Calculated properties

## ZnTi$_2$N MAX phase, (10-11) surface plane
r²SCAN results
γ$_{surf}$: 1.99 J/m2

## cubic Th$_8$S$_7$ [Fm-3m, #225], (100) surface plane
GGA-PBE results
γ$_{surf}$: 0.86 J/m2

## rhombohedral MoTiN$_2$ [R-3m, #166], (10-17) surface plane
r²SCAN+rVV10 results
remark: perhaps lowered by a distortion
γ$_{surf}$: 1.55 J/m2

## tetragonal Mo$_5$SiSb$_2$ [I4/mcm, #140], (211) surface plane
r²SCAN results
γ$_{surf}$: 1.13 J/m2

## Li3TcO5 [P1], (001) surface
r²SCAN+rVV10 results
γ$_{surf}$: 0.33 J/m2

## hexagonal Mo$_2$ZrCdS$_6$ [P6$_3$/m, #176], (0001) surface plane
r²SCAN results
γ$_{surf}$: 0.44 J/m2

## B2 BePd [Pm-3m, #221], (110) surface plane
GGA-PBE results
γ$_{surf}$: 1.65 J/m2

## HT-LCO, (10-11) surface plane, ISPIN = 1
r²SCAN results
γ$_{surf}$: 1.99 J/m2

## Ni3GaSb [P-6m2], (10-12) surface, no spin
r²SCAN results
γ$_{surf}$: 1.57 J/m2

## cubic SnPb$_3$ [Pm-3m, #221], (221) surface plane
r²SCAN+rVV10 results
γ$_{surf}$: 0.47 J/m2

## cubic PbY$_3$ [Pm-3m, #221], (211) surface plane
GGA-PBE results
γ$_{surf}$: 0.94 J/m2

## tetragonal ScThGe [I4/mmm, #139], (112) surface plane
r²SCAN results
γ$_{surf}$: 1.22 J/m2

## rhombohedral Hf$_4$CS [R3m, #160], (0001) surface plane
r²SCAN results
γ$_{surf}$: 1.61 J/m2

## face-centered cubic gold, (100) surface plane
r²SCAN results
γ$_{surf}$: 1.05 J/m2
experimental value: Au (fcc, Fm-3m): mean surface energy = 1.4 J/m²

## trigonal Th$_2$CsN$_3$ [P-3m1, #164], (0001) surface plane, alt. termination
r²SCAN+rVV10 results
remark: may be polar
γ$_{surf}$: 1.18 J/m2

## hexagonal ThY$_2$Te$_3$ [P-6m2, #187], (10-11) surface plane
r²SCAN+rVV10 results
γ$_{surf}$: 0.96 J/m2

## cubic RhSbS [P2$_1$3, #198], (100) surface plane
r²SCAN+rVV10 results
γ$_{surf}$: 1.30 J/m2

## rhombohedral perovskite lanthanum gallate, (12-32) surface plane
r²SCAN results
γ$_{surf}$: 1.24 J/m2

## tetragonal Cu$_2$Nb$_3$Ti [P4mm, #99], (001) surface plane
r²SCAN results
γ$_{surf}$: 2.15 J/m2

## O3-TiNaO$_2$, (10-14) surface plane
GGA-PBE results
γ$_{surf}$: 0.56 J/m2

## B2 RhSc [Pm-3m, #221], (211) surface plane
GGA-PBE results
γ$_{surf}$: 1.77 J/m2

## cubic AuLi$_2$Ge [F-43m, #216], (331) surface plane
GGA-PBE results
γ$_{surf}$: 0.70 J/m2

## cubic Hg$_4$Pt [Im-3m, #229], (110) surface plane, alt. termination
GGA-PBE results
γ$_{surf}$: 0.53 J/m2

## tetragonal GaPd$_5$P [P4/mmm, #123], (111) surface plane
r²SCAN results
γ$_{surf}$: 1.53 J/m2